Ca5Ir3O12 (space group No. 189) was studied in r2SCAN, where its minimum Ir–O interatomic distance equals 1.95 Å and its minimum Ca–O interatomic distance equals 2.38 Å.

Within r2SCAN+rVV10, CaCoSn (space group No. 129) is found to have a minimum Co–Sn interatomic distance of 2.61 Å and a minimum Ca–Co interatomic distance of 3.07 Å.

Within r2SCAN+rVV10, SrLaIr (space group P3m1) is found to have a minimum La–Ir interatomic distance of 2.78 Å and a minimum Sr–Ir interatomic distance of 3.03 Å.

Sc6CN2 (space group No. 12) was studied in r2SCAN, where its minimum Sc–N interatomic distance equals 2.21 Å and its minimum Sc–C interatomic distance equals 2.25 Å.

V2RhC (space group No. 194) was studied in r2SCAN, where its minimum V–C interatomic distance equals 2.00 Å and its minimum V–Rh interatomic distance equals 2.66 Å.

Within r2SCAN+U+rVV10, CoSb2S2O4F12 (space group No. 2) is found to have a minimum S–O interatomic distance of 1.43 Å, a minimum Sb–F interatomic distance of 1.87 Å and a minimum Co–O interatomic distance of 2.03 Å.

Within r2SCAN, Ti4NbC4 (space group No. 87) is found to have a minimum Ti–C interatomic distance of 2.06 Å and a minimum Nb–C interatomic distance of 2.19 Å.

Gd3BiO3 (space group No. 12) was studied in r2SCAN, where its minimum Gd–O interatomic distance equals 2.24 Å and its minimum Gd–Bi interatomic distance equals 3.25 Å.